Calculated properties

SnCuTlTe$_3$ [P2$_1$/m]
functional: r²SCAN+rVV10
Cu–Cu nearest-neighbor distance: 2.54 Å
d$_{NN}$(Cu–Te): 2.58 Å
d$_{NN}$(Sn–Te): 2.94 Å
d$_{NN}$(Tl–Te): 3.40 Å